Computed values

PET-MAD-S 1.6 (machine-learned potential) gives AgAuTiMg (F4̄3m, No. 216) a Voigt–Reuss–Hill shear modulus of 33.42 GPa, a polycrystalline Young's modulus (Hill) of 89.46 GPa, a c11 of 110.7 GPa, a c12 of 83.15 GPa, a c44 of 59.61 GPa and a Poisson's ratio (Hill) of 0.339.
r2SCAN predicts that TiNb3Mo2C3 (P3m1) has a V/N of 13 Å³ per atom.
PBEsol+D3(BJ) gives Ga₃CuCa (F222, No. 22) a V/N of 17 Å³ per atom.
HSE06 gives NiPt₂W (I4̄m2, No. 119) a frequency of the lowest Γ-point optical mode (negative values denote imaginary frequencies) of 127.7 cm⁻¹.
OFR2 gives La2AsSe (R-3m) a density of states within about 0.2 eV of the Fermi energy of 0.400 states/eV per atom and an average v_F of 6.243 10⁵ m/s.
PBE0 predicts that HfZr2S2Se4 (P3m1) has a calculated lowest direct bandgap of 2.334 eV.
LDA gives ZrSi3CGe3 (Pmm2) an E_f of 0.1 eV/atom.
r2SCAN gives MgZr2Rh (P4mm) (remark: without LO-TO splitting) a highest optical phonon frequency at Γ of 284 cm⁻¹.
TM gives Sn₃AgAu₄ (Pmm2, No. 25) (uniaxial strain ε = -1% along [001]) a density of states within about 0.2 eV of the Fermi energy of 0.390 states/eV per atom.
PET-OMAD-S (machine-learned potential) gives Ca2BN2I (R-3m) a lattice thermal conductivity (κ_xx + κ_yy + κ_zz)/3 at 300 K of 4.051 W m⁻¹ K⁻¹, a 300 K lattice thermal conductivity (LTC) transverse to the c axis of 4.916 W m⁻¹ K⁻¹, a κ_L along the c axis at 300 K of 2.319 W m⁻¹ K⁻¹ and an average lattice thermal conductivity of the isotopically pure crystal at 300 K of 4.082 W m⁻¹ K⁻¹.
r2SCAN predicts that ordered Hg₀.₂₅Zn₀.₇₅S₀.₂₅Te₀.₇₅ (Amm2, No. 38) has an a-axis lattice constant of 4.298 Å, a b of 8.542 Å, a unit-cell parameter c of 12.12 Å, a mass per unit volume of 6.059 g cm⁻³ and a mean NN distance of 2.520 Å.
LDA predicts that V7Re (I4/mmm) has a density of states within about 0.2 eV of the Fermi energy of 1.304 states/eV per atom.
r2SCAN predicts that Ru₂HfP₂ (I4/mmm, No. 139) has an E_f of -0.8 eV/atom.
LDA predicts that PbIn₂MgCl₆ (R3, No. 146) has a calculated energy band gap of 3.0 eV.
r2SCAN+D3(BJ) predicts that Sn₃S₂Se₄ (P3m1, No. 156) (uniaxial strain ε = -1% along [0001]) (remark: without LO-TO splitting) has a highest optical phonon frequency at Γ of 324 cm⁻¹.
PBEsol predicts that LaCN₂I (P2₁/m, No. 11) has an average ε_∞ of 6.139 and a directionally averaged long-wavelength refractive index of 2.478.